Simulation summary

Compound & Case & Functional & Hirshfeld spin population on the 2,2,2-trifluoroethoxo ligand \\
\hline
gaseous AlMe2(OCH2CF3)⁻ & doublet, anion of: dimethyl(2,2,2-trifluoroethoxo)aluminium & ωB97X-D3(BJ) & 0.08 \\